crystal & system & theory & remark & result \\
\hline
phosphosilicate glass (PSG) with P:Si = 1:8 (Si32P4O74 model) & reaction P-O + NH3 → P-NH2 + H-O of one molecule with one P-O bond, one representative 1.57 Å P–O bond in a 134° P–O–Si linkage, with 4 O ligands on the attacked P and 1 P and 1 Si on the leaving O & transition-state theory on r2SCAN+rVV10 & not checked against measurements; the glass is a bond-switching model; the highest of 2 saddles; the H passes by way of another atom; a higher saddle may lie on the way; no tunnelling or back reaction & log10 of the prefactor in s⁻¹ (including the zero-point term, 25 °C) 12.0; log10 of the rate constant in s⁻¹ (once the molecule is beside the bond, 400 °C) -2.7; log10 of the rate per bond in s⁻¹ (in equilibrium with the gas at 1 bar, 400 °C) -5.5; log10 of the prefactor in s⁻¹ (including the zero-point term, 400 °C) 11.1; log10 of the rate constant in s⁻¹ (once the molecule is beside the bond, 900 °C) 2.9; log10 of the rate per bond in s⁻¹ (in equilibrium with the gas at 1 bar, 900 °C) -0.9 \\
amorphous SiO2 network averaging 1/6 OH group per Si atom (model stoichiometry Si36O75H6) & reaction Si-OH + NH3 → Si-NH2 + H2O of one molecule with one Si-OH bond, one typical bond, r(Si–O) = 1.61 Å, CN(attacked Si) = 4 O, CN(leaving O) = 1 H + 1 Si, θ at O = 123° relative to the bond & transition-state theory on r2SCAN+rVV10 & not checked against measurements; the glass is a bond-switching model; no tunnelling or back reaction & log10 of the prefactor in s⁻¹ (including the zero-point term, 900 °C) 12.3 \\
a-SiCN:H with 39 at.% H (modeled as Si36N22C28H54) & reaction Si-CH3 + CH3OH → Si-OCH3 + CH4 of one molecule with one Si-CH3 bond, single representative site, Si-C length 1.87 Å, attacked Si coordination 1 H + 3 C, leaving C coordination 3 H + 1 Si, angles at C of 105, 113 and 114 deg to the bond & transition-state theory on r2SCAN+rVV10 & not checked against measurements; the glass is a bond-switching model; no tunnelling or back reaction & log10 of the prefactor in s⁻¹ (including the zero-point term, 900 °C) 12.9 \\
non-crystalline Si4O5N2 & reaction Si-N + H2O → Si-OH + H-N of one molecule with one Si-N bond, at one Si–N bond (1.75 Å) chosen for its low-lying transition state, where the attacked Si has 2 O and 2 N neighbors and the leaving N has 3 Si, at 115° and 129° to the bond & transition-state theory on r2SCAN+rVV10 & not checked against measurements; a learned potential made the glass; the attacked bond doesn't fully break; no tunnelling or back reaction & log10 of the prefactor in s⁻¹ (including the zero-point term, 25 °C) 14.4; log10 of the rate constant in s⁻¹ (once the molecule is beside the bond, 400 °C) 8.8; log10 of the rate per bond in s⁻¹ (in equilibrium with the gas at 1 bar, 400 °C) 5.0; log10 of the prefactor in s⁻¹ (including the zero-point term, 400 °C) 13.3; log10 of the rate constant in s⁻¹ (once the molecule is beside the bond, 900 °C) 10.4; log10 of the rate per bond in s⁻¹ (in equilibrium with the gas at 1 bar, 900 °C) 5.0 \\